| Compound | System | Theory | Remark | VBM relative to wurtzite, aligned at the anions [eV] | CBM offset from the wurtzite phase with alignment at the anions [eV] |
|---|---|---|---|---|---|
| Na-doped zincblende Zn0.67Mg0.33O (8.33% cation substitution) with charge-compensating vacancies on 4.17% of the O sites | zero external stress, random alloy modelled by one Zn28Mg16Na4O46 SQS | HSE06 on r²SCAN+rVV10 geometries | not checked against measurements | 0.10 | -0.13 |